Calculations on Rb2AmP4O12 (I-4) with r²SCAN shifted to the HSE06 gap yield a static refractive index n(0) of 1.61, a high-frequency relative permittivity of 2.59, an optical constant n at 589 nm of 1.64, an optical birefringence (λ → ∞) of 0.011, a birefringence value (Δn) at λ = 589 nm of 0.015 and an optical absorption edge at 1 μm⁻¹ (direct transitions only) of 3.54 eV.

With r²SCAN+rVV10 shifted to the HSE06 gap, we obtain for HgAuBr4 (C2/c, no. 15) a static refractive index n(0) of 2.45, a high-frequency relative permittivity of 6.00, an optical constant n at 589 nm of 2.28, an optical birefringence (λ → ∞) of 0.760, a birefringence value (Δn) at λ = 589 nm of 0.471 and an optical absorption edge at 1 μm⁻¹ (direct transitions only) of 1.45 eV.